DFT results

r2SCAN on r2SCAN+rVV10 geometries gives a surface W atom (bonded to H and 10 W, and to 2 B of the adsorbate; 0.1 Å above the adsorbate-free surface's top heavy atom) beside reacted B2H6 (split into BH3 (on W), BH2 (on W) and H (on W)) on adsorbate-free W(110) (coverage 0.88 per nm²) (remark: other products may be lower) a ground-state Bader charge of W of 0.34 e and a net Bader charge of the core-ionized tungsten atom, core-hole charge included of -0.28 e.